Simulation summary

compound  system  theory  remark  result
chlorine segregated at the Mo(110)∥N-terminated wz-AlN(000-1) coincidence interface  most stable site, one solute atom per 0.84 nm², matched at 6:5 surface cells, rotated by 19.5°, AlN strained by 1.4% and -0.6%  r2SCAN  an idealized interface, with no sites tried inside the AlN  shortest Cl-Mo distance from the solute 2.45 Å; shortest Cl-N distance from the solute 2.79 Å; shortest Cl-Al distance from the solute 2.82 Å; Bader charge of the Cl solute -0.78 e; Voronoi volume of the Cl solute 15.1 Å³
Cl substituting on the Si site at the (211) twin interface in C11b-type MoSi2  most stable site, one solute atom per 0.85 nm²  r2SCAN  -  shortest Cl-Mo distance from the solute 2.44 Å; shortest Cl-Si distance from the solute 2.65 Å; Bader charge of the Cl solute -0.67 e; Voronoi volume of the Cl solute 16.0 Å³